{"compound": "a-(TiO2)0.74(SiO2)0.26", "method": "r²SCAN+rVV10", "remark": "a learned potential made the glass", "material density [g/cm³]": 3.332, "E-modulus [GPa]": 93.0, "average cation coordination number": 4.95, "mean bond length [Å]": 1.848, "energy of formation from the elements [eV atom⁻¹]": -3.18}